First-principles data

Crystal, Symmetry, System, Method, Remark, Result
Mo3Ni, "Pm-3m, cubic", "(111) surface, film thickness 8.8 Å", DFT-PBE, -, density of states within about 0.2 eV of the Fermi level 1.244 states/eV per atom
Hg3AsSe3SI, P63mc, "sheet, 1 layer", HSE06@PBE, doubtful, electron affinity 3.57 eV
CaH4CdO4, "P2/m, monoclinic", "free-standing 2D crystal, 3 monolayers", PBE+D3(BJ), -, electron affinity 1.82 eV
Hf3C2N, "I4/mmm, tetragonal", -, PET-MAD-S 1.6 (machine-learned potential), -, formation energy -1.45 eV/atom